## SmCoGa4 (space group Cmcm)
r²SCAN results
crystallographic density Dx: 7.88 g/cc
formation energy ΔEcp relative to the most competing phases: 14 meV atom⁻¹
electronic DOS g(EF): 0.33 per eV per atom

## Cs2CaF4 (space group I4/mmm)
r2SCAN+rVV10 results
E_form: -3.55 eV per atom

## cubic SmAg4Cd (space group F-43m)
r²SCAN results
remark: 4f moments left out
net magnetic moment μ: 0.00 μ_B/atom

## cubic Sc2OsPt (space group Fm-3m)
r²SCAN results
V/N: 16.9 Å3/atom